Crystal & Case & Theory & Monoclinic angle β [degrees] & Unit-cell volume per cation site [Å^3] \\
\hline
monoclinic ZrO$_2$ of space group P21/c doped with Al at a 6.25% cation-site fraction and Cl at a 3.12% anion-site fraction & stress-free, Zr$_{30}$Al$_2$O$_{62}$Cl$_2$ SQS supercell, one configuration & r2SCAN+rVV10 & 98.8 & 35.45 \\
calcium and tungsten co-doped HfO$_2$, monoclinic P21/c polymorph, 3.12% and 3.12% of cation sites respectively & stress-free, Hf$_{30}$CaWO$_{64}$ SQS supercell, one configuration & r2SCAN+rVV10 & 99.2 & 34.27 \\